Simulation summary

According to PET-OMat-S (machine-learned potential), Ta2MoCo8Ni (space group No. 156) has an energy of formation of -0.08 eV/atom.